Q: What does ωB97M-V//r²SCAN+rVV10 give for Ta(NMe2)5 adsorbed on amorphous SiO2 with 4.1 OH per nm² (coverage 0.69 per nm², reacted: TaC10H31N5 (with H from the surface, on O)) (remark: the same calculation in r2SCAN+rVV10 missed its lab check; one small patch, and a learned potential made the glass; the surface is metastable, as it has a lower form; other products may be lower)?
A: The reactive adsorption energy relative to the gas-phase molecule (negative = exothermic) is -2.34 eV.

Q: What does HSE06-D3//r²SCAN+rVV10 give for CF₂ on clean monoclinic HfO₂(001) (coverage 0.95 per nm², reacted: split into CF (on Hf and O) and F (on Hf), 1 C-F bond opened) (remark: not checked against measurements; the surface is metastable, as it has a lower form)?
A: The reactive adsorption energy relative to the gas-phase molecule (negative = exothermic) is -4.43 eV.

Q: What does r²SCAN+rVV10 give for hexafluorobutadiene adsorbed on bare β-Ga2O3(010) (coverage 0.73 per nm², reacted: split into F (on Ga) and C4F5 (on Ga and O), 1 C-F bond opened) (remark: not checked against measurements; the surface is metastable, as it has a lower form; other products may be lower)?
A: The reactive adsorption energy relative to the gas-phase molecule (negative = exothermic) is -3.83 eV.

Task: estimate the RPBE-D3//r²SCAN+rVV10 result for acetylacetone (enol) adsorbed on hydroxylated hexagonal La2O3(0001), with 10.0 OH per nm² (coverage 0.83 per nm², reacted: split into C5H7O2 (on La) and H (on O), 1 O-H bond opened) (remark: not checked against measurements; one of several forms of this termination; the surface is metastable, as it has a lower form; other products may be lower).
Answer: reactive adsorption energy relative to the gas-phase molecule (negative = exothermic) -1.47 eV

Task: estimate the r²SCAN+rVV10 result for ClF₃ on unpassivated NiAl(110) (coverage 1.08 per nm², reacted: split into Cl (on Al and Ni) and 3 × F (on Al), 3 Cl-F bonds opened) (remark: this method missed its lab check).
Answer: reactive adsorption energy relative to the gas-phase molecule (negative = exothermic) -11.43 eV

Task: estimate the r²SCAN+rVV10 result for TMIn adsorbed on the clean Pd(111) surface (coverage 0.95 per nm², reacted: split into InCH3 (on Pd) and 2 × CH3 (on Pd), 2 In-C bonds opened) (remark: this method missed its lab check).
Answer: reactive adsorption energy relative to the gas-phase molecule (negative = exothermic) -3.53 eV

Q: What does RPBE-D3//r²SCAN+rVV10 give for SiH₂Cl₂ on clean Ge(100)-p(2×2) with buckled dimers (coverage 0.78 per nm², reacted: split into SiH2Cl (on Ge) and Cl (on Ge), 1 Si-Cl bond opened) (remark: the same calculation in r2SCAN+rVV10 missed its lab check; other products may be lower)?
A: The reactive adsorption energy relative to the gas-phase molecule (negative = exothermic) is -1.23 eV.

Q: What does RPBE-D3//r²SCAN+rVV10 give for AlCl₃ adsorption on GaN(0001) with F coverage of three quarters relative to the top Ga atoms (coverage 0.95 per nm², reacted: split into AlCl2 (on F and Ga) and Cl (on Ga), 1 Al-Cl bond opened) (remark: not checked against measurements; the slab has an unscreened polarization field; counts from the monomer, though the vapour can be largely dimers; other products may be lower)?
A: The reactive adsorption energy relative to the gas-phase molecule (negative = exothermic) is -3.27 eV.